Calculated properties

Within r2SCAN+rVV10, Ba6AsP3 [R3] is found to have a mean electron mass of 0.31 m_e. Within DFT-r2SCAN, BaLuHO2 [No. 154] is found to have a mean electron mass of 1.90 m_e. Within r2SCAN+rVV10, Rb3SmTb2S6 [C2/m] is found to have a mean electron mass of 0.54 m_e. Within r2SCAN+rVV10, Cs2AgSb [No. 63] is found to have a mean electron mass of 0.47 m_e. Within DFT-r2SCAN, AgAsO3 [No. 15] is found to have a mean electron mass of 0.39 m_e. Rb2SrNp2O7 [No. 139] was studied in DFT-r2SCAN, where its mean electron mass equals 2.40 m_e. Within r2SCAN+U, Ac2MgCrO6 [No. 14] is found to have a mean electron mass of 6.90 m_e. KCuAsCl6 [C2] was studied in r2SCAN+rVV10, where its mean electron mass equals 8.90 m_e. C13H6F5N [No. 2] was studied in r2SCAN+rVV10, where its mean electron mass equals 1.50 m_e. Cu2MgSe2 [No. 58] was studied in DFT-r2SCAN, where its mean electron mass equals 0.09 m_e. Within r2SCAN+rVV10, BaSmCuTeSe2 [No. 63] is found to have a mean electron mass of 0.60 m_e. Within DFT-r2SCAN, TaSbO4 [No. 36] is found to have a mean electron mass of 1.60 m_e. Rb3CuO3 [No. 2] was studied in DFT-r2SCAN, where its mean electron mass equals 15.00 m_e. Within r2SCAN+U, MgCo2V2O8 [C2/m] is found to have a mean electron mass of 8.20 m_e. Within DFT-r2SCAN, tetragonal double perovskite Sr2CaWO6 is found to have a mean electron mass of 1.10 m_e. Within r2SCAN+U, Ni3(P2O7)2 [No. 1] is found to have a mean electron mass of 26.00 m_e.